PBEsol+U run on O2Ti3VZr2 [No. 44], uniaxial [010] strain of -1.2% finished: density of states within about 0.2 eV of the Fermi level = 0.624 states/eV per atom
rVV10 run on In4SSeTe4 [No. 6], at the lattice parameters of Sb4SSeTe4 finished: density of states within about 0.2 eV of the Fermi level = 0.203 states/eV per atom